Calculated properties

KHgRuCl6 (space group P312) / r2SCAN+rVV10 / shortest Ru–Cl distance: 2.36 Å / shortest Hg–Cl distance: 2.69 Å / shortest K–Cl distance: 3.06 Å
HgTh2N2 (space group I4/mmm, No. 139) / r2SCAN meta-GGA / shortest Th–N distance: 2.36 Å / shortest Hg–Th distance: 3.57 Å
CsCuPo (space group C2/m) / r2SCAN+rVV10 / shortest Cu–Cu distance: 2.52 Å / shortest Cu–Po distance: 2.68 Å / shortest Cs–Cu distance: 3.38 Å
Rb2Ba3US6 (space group C2/m, No. 12) / r2SCAN+rVV10 / shortest U–S distance: 2.74 Å / shortest Ba–S distance: 3.06 Å / shortest Rb–S distance: 3.26 Å
PrIrGe (space group Pnma, No. 62) / r2SCAN meta-GGA / shortest Ir–Ge distance: 2.51 Å / shortest Pr–Ir distance: 3.04 Å
Mo3Mn (space group Cmmm, No. 65) / r2SCAN meta-GGA / shortest Mo–Mn distance: 2.67 Å / shortest Mo–Mo distance: 2.70 Å
Li6NICl2 (space group C2/m, No. 12) / r2SCAN meta-GGA / shortest Li–N distance: 1.92 Å / shortest Li–Cl distance: 2.40 Å / shortest Li–I distance: 2.79 Å
Hf3GaN (space group Cmcm, No. 63) / r2SCAN meta-GGA / shortest Hf–N distance: 2.25 Å / shortest Hf–Ga distance: 2.77 Å
BaTaSe3 (space group P2_1/c, No. 14) / r2SCAN+rVV10 / shortest Ta–Se distance: 2.49 Å / shortest Ba–Se distance: 3.17 Å
NaNpBr4 (space group Imma, No. 74) / r2SCAN+U / shortest Np–Br distance: 2.86 Å / shortest Na–Br distance: 2.93 Å
Ti6Ga2P (space group P-62m, No. 189) / r2SCAN meta-GGA / shortest Ti–P distance: 2.45 Å / shortest Ti–Ga distance: 2.63 Å
marcasite-type ruthenium diantimonide / r2SCAN meta-GGA / shortest Ru–Sb distance: 2.64 Å
Ca6Rh2Ag (space group Immm) / r2SCAN meta-GGA / shortest Rh–Rh distance: 2.68 Å / shortest Ca–Rh distance: 2.82 Å / shortest Rh–Ag distance: 2.98 Å / shortest Ca–Ag distance: 3.25 Å
Nb3V8Ru (space group R3m, No. 160) / r2SCAN meta-GGA / shortest V–V distance: 2.45 Å / shortest Nb–V distance: 2.88 Å / shortest V–Ru distance: 2.89 Å
BaSr8Ca4 (space group I4/m, No. 87) / r2SCAN meta-GGA / shortest Ca–Ca distance: 3.95 Å / shortest Sr–Ca distance: 4.03 Å / shortest Sr–Sr distance: 4.07 Å / shortest Ba–Sr distance: 4.15 Å
VMnRuAl (space group P4mm, No. 99) / r2SCAN meta-GGA / shortest V–Mn distance: 2.56 Å / shortest Ru–Al distance: 2.57 Å
Ac2SeSF2 (space group P-3m1, No. 164) / r2SCAN meta-GGA / shortest Ac–F distance: 2.51 Å / shortest S–F distance: 3.18 Å / shortest Ac–Se distance: 3.29 Å
V6MnFe (space group I4/mmm) / r2SCAN meta-GGA / shortest V–Fe distance: 2.54 Å / shortest V–Mn distance: 2.54 Å / shortest V–V distance: 2.56 Å
Sr2Pt3AuSi4 (space group P-4m2, No. 115) / r2SCAN meta-GGA / shortest Pt–Si distance: 2.46 Å / shortest Au–Si distance: 2.54 Å / shortest Sr–Si distance: 3.26 Å
HfTi2InC (space group P4/mmm, No. 123) / r2SCAN meta-GGA / shortest Ti–C distance: 2.13 Å / shortest Hf–C distance: 2.25 Å / shortest Hf–In distance: 3.01 Å
Ni2Si (dinickel silicide) (space group Pnma, No. 62) / r2SCAN meta-GGA / shortest Ni–Si distance: 2.29 Å
RbPbTiCl6 (space group P1, No. 1) / r2SCAN+U+rVV10 / shortest Ti–Cl distance: 2.36 Å / shortest Pb–Cl distance: 2.78 Å / shortest Rb–Cl distance: 3.19 Å
ZrPd8Sn2 (space group C2/m, No. 12) / r2SCAN meta-GGA / shortest Pd–Sn distance: 2.64 Å / shortest Zr–Pd distance: 2.76 Å / shortest Pd–Pd distance: 2.77 Å
Fe4Rh4Pt5 (space group I4/m, No. 87) / r2SCAN meta-GGA / shortest Fe–Pt distance: 2.61 Å / shortest Fe–Rh distance: 2.64 Å